formula & space group & case & method & remark & work function [eV] \\
\hline
CoPtSe4 & - & sheet & HSEsol & doubtful & 6.1 \\
Pd2Au3Sn2 & C2/m & (100) surface, 9.2 Å film & r2SCAN meta-GGA & - & 4.6 \\
In2Rh2Sn & - & (10-10) slab, thickness ≈ 8 Å, indices referred to the ordered cell, Ga substituted for the outermost In & r2SCAN meta-GGA & - & 4.6 \\
(110) Ir3Ru surface & No. 123 & 3.8 Å slab & DFT (PBEsol) & - & 5.6 \\
(100) Ag3Au4In2 surface & No. 12 & 8.8 Å slab & rev-vdW-DF2 & - & 4.5 \\
(11-20) Au3CuIn2Sn3 surface & No. 156 & 4.6 Å slab & HSE06 hybrid DFT & - & 4.3 \\
(100) Fe3NiPt2 surface & No. 12 & 6.4 Å slab & LDA+SOC & - & 5.5 \\
Ag4In5 & - & (100) slab, film thickness ~10 Å & DFT (PBEsol) & - & 4.1 \\
(100) Au4CeZn2 surface & No. 139 & 3.5 Å slab & mBEEF & - & 5.0 \\
(010) N6TaTi2Zr3 surface & No. 12 & 14.0 Å slab & HSE06 hybrid DFT & - & 2.7 \\
(100) Al2Sc2Zn surface & No. 127 & 9.8 Å slab & DFT (PBEsol) & - & 3.5 \\
Ag8Cu & - & (100) slab, ~9 Å slab cut parallel to {731} of the cubic parent structure, with Zn occupying the outermost Ag sites & DFT (PBEsol) & - & 4.2 \\
(110) RhSbV surface & No. 216 & 8.5 Å slab & DFT-LDA & - & 4.5 \\
(11-20) Mo4NbRu2Ti surface & No. 166 & 11.0 Å slab & HISS & - & 4.6 \\
(100) NiSiZr surface & No. 44 & 3.9 Å slab & r2SCAN meta-GGA & - & 4.3 \\
(110) AlNb3Ru4 surface & No. 123 & 8.7 Å slab & HISS & - & 4.6 \\
Mo3GeSi5 & Imm2 & (010) surface, 9.6 Å film & r2SCAN meta-GGA & - & 4.7 \\
LaCoSb2 & P4/nmm & (101) surface, 4.0 Å film & HSE03 & doubtful & 4.2 \\
(110) Ir2TaZr surface & No. 123 & 10.5 Å slab & HLE17 & - & 4.4 \\
(001) NiSSb surface & No. 198 & 11.7 Å slab & DFT (PBEsol) & - & 4.7 \\
(0001) Cu2Ni2Ru surface & No. 166 & 10.2 Å slab & WC & - & 4.7 \\
(110) AsSbSc2 surface & No. 123 & 14.0 Å slab & rMS-RPBEl & - & 4.2 \\
Hf2B3 & Cmcm & (100) surface, 5.2 Å film & HSE06 hybrid DFT & - & 4.7 \\
(10-10) Al3AuLa3Si2 surface & No. 189 & 6.2 Å slab & HSE06 hybrid DFT & - & 2.5 \\